{"compound": "NbWN2Br2", "space_group": "P-6m2", "method": "PET-OMat-S (machine-learned potential)", "remark": "without LO-TO splitting", "highest Γ-point phonon frequency [cm-1]": 542}